{"formula": "SiGe", "sg": "P63/mmc", "xc": "DFT (PBE)", "average Fermi velocity [10⁵ m/s]": 11.71, "energy relative to the P3m1 phase [meV per atom]": 306.7}
{"formula": "BeMg", "sg": "P-6m2", "case": "at 8 GPa", "xc": "DFT (PBE)", "remark": "doubtful", "average Fermi velocity [10⁵ m/s]": 8.715}
{"formula": "MgPb", "sg": "Pmma", "case": "+3% biaxial strain in the (001) plane", "xc": "DFT (PBE)", "remark": "doubtful", "average Fermi velocity [10⁵ m/s]": 10.60, "E_strain [meV per atom]": 7.429}
{"formula": "SrCuOS", "sg": "Pmmm", "xc": "DFT (r2SCAN)", "average Fermi velocity [10⁵ m/s]": 5.697}
{"formula": "L12 LaPb3", "sg": "Pm-3m", "xc": "DFT (PBEsol)", "remark": "doubtful", "average Fermi velocity [10⁵ m/s]": 5.247}
{"formula": "4H hexagonal elemental silver", "case": "started as P63/mmc", "xc": "LDA (VWN)", "remark": "doubtful", "average Fermi velocity [10⁵ m/s]": 13.51}
{"formula": "In2Pb", "sg": "Fm-3m", "xc": "revPBE+D3(BJ)", "average Fermi velocity [10⁵ m/s]": 7.920}
{"formula": "CuPTe2", "sg": "R-3m", "xc": "WC", "remark": "doubtful", "average Fermi velocity [10⁵ m/s]": 8.893}
{"formula": "TiGe", "sg": "P63/mmc", "xc": "DFT (PBEsol)", "remark": "doubtful", "average Fermi velocity [10⁵ m/s]": 3.194}
{"formula": "PdSb (palladium antimonide)", "sg": "P63/mmc", "case": "started as wurtzite", "xc": "DFT (PBEsol)", "remark": "doubtful", "average Fermi velocity [10⁵ m/s]": 6.515}
{"formula": "CoAgCu", "sg": "Imm2", "case": "at 3 GPa", "xc": "DFT (PBEsol)", "average Fermi velocity [10⁵ m/s]": 2.255, "DOS spin polarization near E_F [%]": -76.15, "maximum spin magnetic moment on a single atom [Bohr magnetons]": 1.553}
{"formula": "GaBNSb", "sg": "Pmm2", "case": "at 1.5 GPa", "xc": "SCAN", "remark": "doubtful", "average Fermi velocity [10⁵ m/s]": 7.831}
{"formula": "MgIn3", "sg": "P4/mmm", "case": "started as Cmmm", "xc": "PBE+D3(BJ)", "remark": "doubtful", "average Fermi velocity [10⁵ m/s]": 9.384}
{"formula": "In2NP", "sg": "P-6m2", "xc": "PBE+rVV10L", "average Fermi velocity [10⁵ m/s]": 2.284}
{"formula": "AgNiCu2", "sg": "P4mm", "xc": "DFT (PBEsol)", "average Fermi velocity [10⁵ m/s]": 5.195, "unscreened plasma energy averaged over polarisation directions [eV]": 5.902, "Drude plasma frequency for light polarized in the basal plane [eV]": 5.862, "Drude plasma energy ħω_p along the c axis [eV]": 5.981, "direction-averaged ρλ [10⁻¹⁶ Ω m²]": 8.664, "ρλ figure of merit for basal-plane transport [10⁻¹⁶ Ω m²]": 8.295}
{"formula": "GaAl3", "sg": "Cmmm", "xc": "WC", "remark": "doubtful", "average Fermi velocity [10⁵ m/s]": 11.33}